{"formula": "Sr3Sb2O8", "sg": "R-3m", "case": "+2% biaxial strain in the (0001) plane, other dimensions held", "xc": "DFT (PBEsol)", "mean electron mass [m_e]": 0.36}
{"formula": "ordered Sc₀.₆In₀.₄N", "sg": "Immm", "xc": "LDA (VWN)", "mean electron mass [m_e]": 0.30}
{"formula": "BaMn₂F₆", "sg": "P3̄1m", "xc": "mBJ", "remark": "doubtful", "mean electron mass [m_e]": 7.18}
{"formula": "Ga₄AlBP₄Sb₂", "sg": "Cm", "case": "in the Ga₄AlBAs₄Sb₂ lattice", "xc": "HSEsol", "mean electron mass [m_e]": 0.11}
{"formula": "SbNi₂GaO₆", "sg": "R3", "xc": "HSE06 hybrid DFT", "mean electron mass [m_e]": 0.32}
{"formula": "Zn2Al2N2SO", "sg": "Pm", "xc": "r2SCAN meta-GGA", "mean electron mass [m_e]": 0.27}
{"formula": "Ag2ZnGa2S5", "sg": "Cm", "case": "-1.5% biaxial strain in the (001) plane", "xc": "r2SCAN meta-GGA", "mean electron mass [m_e]": 0.18}
{"formula": "Rb2BaIrO4", "sg": "P-4m2", "xc": "r2SCAN meta-GGA", "mean electron mass [m_e]": 2.28}
{"formula": "RbK₂Cu₃P₂", "sg": "R3̄m", "case": "uniaxial [112̄0] strain of +0.75%", "xc": "DFT (PBEsol)", "remark": "doubtful", "mean electron mass [m_e]": 0.39}
{"formula": "Cu2ZnSiS2Se2", "sg": "Fmm2", "xc": "DFT-LDA", "mean electron mass [m_e]": 0.15}
{"formula": "PbNiC₂O₆", "sg": "R3̄m", "case": "at 2.5 GPa", "xc": "LAK", "remark": "doubtful", "mean electron mass [m_e]": 1.84}
{"formula": "ordered Ca₂AlGeAs₀.₅P₀.₅", "sg": "Pm", "xc": "r2SCAN meta-GGA", "remark": "doubtful: the gap is so narrow that the bands may be inverted", "mean electron mass [m_e]": 0.30}
{"formula": "Ca₄Ti₃O₁₀", "sg": "I4/mmm", "case": "at 10 GPa", "xc": "DFT (PBEsol)", "mean electron mass [m_e]": 0.53}
{"formula": "ordered LaTa₀.₅Nb₀.₅O₄", "sg": "C2", "case": "+1.6% biaxial strain parallel to (100), zero out-of-plane strain", "xc": "TASK", "mean electron mass [m_e]": 2.72}
{"formula": "C₃H₇NO₂", "sg": "P1̄", "case": "at 2 GPa", "xc": "r2SCAN+D3(BJ)-ATM", "mean electron mass [m_e]": 2.90}
{"formula": "Pb₃ZrTi₂O₉", "sg": "P4/mmm", "case": "at 3 GPa", "xc": "DFT (PBEsol)", "mean electron mass [m_e]": 0.70}
{"formula": "ordered In₀.₂Ga₀.₈P₀.₄As₀.₆", "sg": "Imm2", "case": "uniaxial [010] strain of -1%", "xc": "r2SCAN meta-GGA", "mean electron mass [m_e]": 0.07}
{"formula": "Cs2NaCoC6N6", "sg": "Fm-3m", "xc": "DFT-LDA", "mean electron mass [m_e]": 5.77}
{"formula": "ZrS3", "sg": "Cmcm", "case": "at 3 GPa", "xc": "GFN1-xTB (tight binding)", "remark": "doubtful: it relaxed to a cell whose proportions differ from the given one's by over 8%", "mean electron mass [m_e]": 0.38}
{"formula": "CdB2O4", "sg": "I4/m", "case": "on the lattice of MgB2O4", "xc": "r2SCAN meta-GGA", "mean electron mass [m_e]": 0.55}
{"formula": "AlB₄N₅", "sg": "I4̄m2", "case": "-1.5% (100) biaxial strain", "xc": "LAK", "mean electron mass [m_e]": 0.52}
{"formula": "SrCd2H6", "sg": "C2/m", "xc": "r2SCAN meta-GGA", "remark": "doubtful", "mean electron mass [m_e]": 0.65}
{"formula": "PtS", "sg": "P42/m", "xc": "r2SCAN meta-GGA", "mean electron mass [m_e]": 0.71}
{"formula": "Ag3Cu3P2S8", "sg": "P1", "xc": "r2SCAN meta-GGA", "mean electron mass [m_e]": 0.24}
{"formula": "PbTiAs₂O₈", "sg": "C2/m", "xc": "HSE06 hybrid DFT", "mean electron mass [m_e]": 1.22}
{"formula": "germanium disulfide (GeS₂)", "sg": "I4̄2d", "case": "+2% biaxial strain parallel to (100), zero out-of-plane strain", "xc": "MS0", "remark": "doubtful", "mean electron mass [m_e]": 0.97}
{"formula": "SnPt₂Se₆", "sg": "C2/m", "case": "uniaxial [010] strain of -0.5%", "xc": "DFT-LDA", "mean electron mass [m_e]": 0.37}
{"formula": "Cs₂AuBi", "sg": "Cmcm", "case": "-1.5% (100) biaxial strain", "xc": "GAM", "mean electron mass [m_e]": 0.19}
{"formula": "gamma-GaSe", "sg": "R3m", "case": "+1% uniaxial strain along [11-20]", "xc": "HLE17", "mean electron mass [m_e]": 0.18, "lab value": "unstrained GaSe (hexagonal, P63/mmc): electron mass = 0.5 m_e (in the basal plane)"}
{"formula": "ordered Cd₀.₇₅Hg₀.₂₅Se", "sg": "Pmm2", "xc": "mBJ", "mean electron mass [m_e]": 0.14}
{"formula": "InScBrI₃", "sg": "P1", "xc": "optB88-vdW", "mean electron mass [m_e]": 2.75}
{"formula": "CsRbPdGe₂", "sg": "P6̄m2", "xc": "DFT (PBEsol)", "mean electron mass [m_e]": 0.33}